Calculated properties

* Na2TlHoI6 in R3: r²SCAN+rVV10 hole mass (in the ab plane) 1.8 m_e, hole mass (along c) 2.4 m_e